Calculated properties

AuCa2NSr (space group P4/mmm) | r²SCAN | states at the Fermi level: 0.48 per eV per atom
Co2LaSi (space group P63/mmc) | r²SCAN | colour CIELAB (L*): 78 | colour CIELAB (a*): 3 | colour CIELAB (b*): 6 | colour CIELAB (C*): 7
CdCl9Cs3Hg2 (space group P-3m1) | r²SCAN+rVV10 | mean Bader charge (Cs): 0.88 e | mean Bader charge (Hg): 0.97 e | mean Bader charge (Cd): 1.23 e | mean Bader charge (Cl): -0.65 e
Cu2Mg8Zn (space group Immm) | r²SCAN | volume: 18.9 Å³/atom